First-principles data

Task: estimate the r²SCAN result for Gd3BiO4Cl4 (Amm2).
Answer: computed least direct gap 4.17 eV and computed band gap with spin-orbit coupling 3.81 eV

Q: What does HSE06 give for C14H10CuN6O4 (Cc)?
A: The computed least direct gap is 3.91 eV.

Task: estimate the HSE06 result for NdBr2F (R3m) (remark: 4f levels left out).
Answer: computed least direct gap 4.92 eV

Task: estimate the r2SCAN+U+rVV10 result for CrV2Cl6 (P-1).
Answer: computed least direct gap 1.59 eV

Task: estimate the HSE06 result for CaZnMnF6 (P-31c).
Answer: computed least direct gap 5.18 eV

Q: What does r²SCAN give for Rb2CuCdF6 (P4/mmm)?
A: The computed least direct gap is 0.73 eV.

Task: estimate the HSE06 result for HgPuCl6 (C2/m).
Answer: computed least direct gap 2.24 eV

Task: estimate the HSE06 result for Ba2Ta2O7 (Imma).
Answer: computed least direct gap 4.74 eV, computed band gap with spin-orbit coupling 4.40 eV and computed least direct gap with spin-orbit coupling 4.60 eV

Task: estimate the HSE06 result for Sr2CrWO6 (P2_1/c).
Answer: computed least direct gap 0.69 eV

Q: What does HSE06 give for SrCrTeO6 (P-31c)?
A: The computed least direct gap is 2.94 eV and the computed band gap with spin-orbit coupling is 2.90 eV.

Task: estimate the HSE06 result for K2LiPSe4 (Fddd).
Answer: computed least direct gap 2.54 eV and computed band gap with spin-orbit coupling 2.45 eV

Task: estimate the HSE06 result for SrAu2SnSe4 (I222).
Answer: computed least direct gap 1.43 eV, computed band gap with spin-orbit coupling 1.28 eV and computed least direct gap with spin-orbit coupling 1.40 eV